Simulation summary

technetium nickel germanide TcNi₃Ge₄ (space group Pm), (011) face
functional: PET-MAD
MLIP transition-state energy for H₂ dissociation on MLIP-relaxed structures: -0.72 eV
E_ads(H₂, molecular) (MLIP energies and geometries): -0.74 eV
MLIP energy of adjacent coadsorbed H₂ fragments (MLIP-relaxed structures): -0.83 eV

ZrGeAs(001) surface (space group P4/nmm)
functional: PET-MAD
MLIP transition-state energy for H₂ dissociation on MLIP-relaxed structures: 0.85 eV
E_ads(H₂, molecular) (MLIP energies and geometries): -0.06 eV
MLIP energy of adjacent coadsorbed H₂ fragments (MLIP-relaxed structures): -0.30 eV

calcium magnesium silicide Ca₃Mg₄Si₄ (space group Immm), (121) face
functional: PET-MAD
MLIP transition-state energy for H₂ dissociation on MLIP-relaxed structures: 0.26 eV
MLIP energy of adjacent coadsorbed H₂ fragments (MLIP-relaxed structures): -0.29 eV

titanium tungsten carbide Ti₃WC₄ (space group Pm-3m), (100) face
functional: PET-MAD
MLIP transition-state energy for H₂ dissociation on MLIP-relaxed structures: 0.67 eV
MLIP energy of adjacent coadsorbed H₂ fragments (MLIP-relaxed structures): 0.51 eV

gadolinium ruthenium phosphide GdRu₂P₂ (space group I4/mmm), (001) face
functional: PET-MAD
MLIP transition-state energy for H₂ dissociation on MLIP-relaxed structures: 0.14 eV
E_ads(H₂, molecular) (MLIP energies and geometries): -0.16 eV
MLIP energy of adjacent coadsorbed H₂ fragments (MLIP-relaxed structures): -0.21 eV

yttrium thorium phosphide Y₃ThP₄ (space group Pm-3m), (100) face
functional: PET-MAD
MLIP transition-state energy for H₂ dissociation on MLIP-relaxed structures: 1.50 eV
MLIP energy of adjacent coadsorbed H₂ fragments (MLIP-relaxed structures): 1.20 eV